Computed values

Compound; Space group; Case; Theory; Remark; γ_surf [J m-2]
monoclinic Ir₂B₃ (100) surface; C2/m; t_film = 10.5 Å; optB88-vdW; doubtful: it includes the strain energy of another functional's geometry; 1.71
byströmite (MgSb₂O₆); -; (100) surface plane, t_film = 4.7 Å; DFT-LDA; doubtful: it includes the strain energy of another functional's geometry; 1.61
trigonal AgInSn (112̄0) surface; P3m1; t_film = 5.0 Å; DFT-LDA; doubtful: it includes the strain energy of another functional's geometry; 0.70
orthorhombic HfPtGe₂ (100) surface; Pmn2₁; t_film = 7.6 Å; PET-OMAD-S (machine-learned potential); -; 1.45
Ni2GaBi; Pmn21; (100) surface, 6.1 Å film; vdW-DF-C09; doubtful: it includes the strain energy of another functional's geometry; 1.48
tetragonal CoPtNi (110) surface; I4mm; t_film = 9.3 Å; PET-OMat-S (machine-learned potential); -; 2.18
tetragonal LaCuOS (100) surface; P4/nmm; t_film = 8.0 Å; r2SCAN+D4; doubtful: it includes the strain energy of another functional's geometry; 0.98
trigonal InGaAl₂N₄ (112̄0) surface; P3m1; t_film = 4.8 Å; PET-MAD-S 1.6 (machine-learned potential); -; 1.88
tetragonal Nb₃B₂ (100) surface; P4/mbm; t_film = 12.3 Å; DFT-LDA; doubtful: it includes the strain energy of another functional's geometry; 3.64
monoclinic BaGa₂As₂ (010) surface; P2₁/c; t_film = 19.7 Å; PET-MAD-S 1.6 (machine-learned potential); -; 0.77
cinnabar (HgS); P3₂21; (101̄0) surface plane, t_film = 11.9 Å; PET-OMAD-S+D3(BJ) (machine-learned potential); -; 0.77
tetragonal BaAl₂Te₄ (100) surface; I422; t_film = 4.2 Å; PET-MAD-S 1.6+D3(BJ) (machine-learned potential); -; 0.31